{"compound": "tetragonal Cr3Ru", "space_group": "P4/mmm, No. 123", "system": "W atom occupying a Cr lattice site (13-fold site), 1 in 24", "method": "PBEsol+DMFT", "largest lasting moment of a d shell in the paramagnet [μB]": 0.479, "largest instantaneous moment of a d shell [μB]": 2.061}
{"compound": "orthorhombic CaMn2NP", "space_group": "Cmcm, No. 63", "system": "(100) surface, 7.1 Å film", "method": "DFT-PBEsol", "calculated band gap [eV]": 0.00}
{"compound": "monoclinic In2Si2O7", "space_group": "C2/m, No. 12", "system": "Te atom occupying an In lattice site, 1 in 10", "method": "DFT-r2SCAN", "remark": "doubtful: a missing or small moment may come from starting with too little spin, or none", "mean distance from the doped site to its 6 nearest neighbours [Å]": 2.364}
{"compound": "orthorhombic V3GaC", "space_group": "Cmcm, No. 63", "system": "(110) surface, 11.3 Å film", "method": "r2SCAN+SOC", "density of states within about 0.2 eV of the Fermi level [states/eV per atom]": 0.648}
{"compound": "orthorhombic VZnPt7", "space_group": "Imm2, No. 44", "method": "r2SCAN+rVV10", "volume [Å³ per atom]": 14.7}
{"compound": "CoPt2Ni2", "space_group": "R3m", "system": "(11-20) surface, 5.3 Å film", "method": "DFT-PBEsol", "density of states within about 0.2 eV of the Fermi level [states/eV per atom]": 1.524, "spin polarisation near the Fermi level [%]": -65.28, "largest spin moment on one atom [μB]": 2.034}
{"compound": "orthorhombic Ti3Ru3Ni2Al2", "space_group": "Amm2, No. 38", "system": "(010) surface, 4.1 Å film", "method": "DFT-PBEsol", "surface energy [J/m²]": 2.29}
{"compound": "cubic V6AlSn", "space_group": "Pm-3, No. 200", "method": "SevenNet-l3i5 (machine-learned potential)", "volume [Å³ per atom]": 14.7}
{"compound": "Ca2ScPt4Si3", "space_group": "C222", "system": "neutral Si-on-Pt antisite (site 2 of 3), 30-atom cell", "method": "DFT-PBEsol", "density of states within about 0.4 eV of the Fermi level [states/eV per atom]": 0.521}
{"compound": "orthorhombic Ti3W", "space_group": "Cmcm, No. 63", "method": "r2SCAN+SOC", "formation energy [eV per atom]": 0.07}
{"compound": "rhombohedral FrKCl2", "space_group": "R-3m, No. 166", "system": "neutral Li interstitial, 28-atom cell", "method": "HISS", "calculated widest gap near the Fermi level [eV]": 5.705, "largest spin moment on one atom [μB]": 0.038}
{"compound": "monoclinic In5AlNP5", "space_group": "Cm, No. 8", "system": "neutral missing P atom (site 3 of 5), 24-atom cell", "method": "DFT-HSE06", "calculated gap between filled and empty levels [eV]": 0.000}
{"compound": "rhombohedral Cs5CuAs2", "space_group": "R-3m, No. 166", "system": "K atom occupying a Cs lattice site (14-fold site), 1 in 20", "method": "DFT-HSE06", "remark": "doubtful", "calculated widest gap near the Fermi level [eV]": 1.200, "calculated gap between filled and empty levels [eV]": 1.200}
{"compound": "hexagonal MnFe6Ge", "space_group": "P-6m2, No. 187", "system": "Al atom occupying a Fe lattice site (site 2 of 2), 1 in 18", "method": "DFT-PBEsol", "remark": "doubtful", "substitution energy [eV]": -0.28}
{"compound": "Sn3Ge8Si", "space_group": "Pmm2", "method": "N12", "calculated gap between filled and empty levels [eV]": 0.000}
{"compound": "hexagonal ScZn2", "space_group": "P6_3/mmc, No. 194", "system": "neutral missing Zn atom (12-fold site), 36-atom cell, Zn-rich", "method": "DFT (LDA)", "remark": "doubtful: it includes the strain energy of another functional's geometry", "formation energy [eV]": 2.10}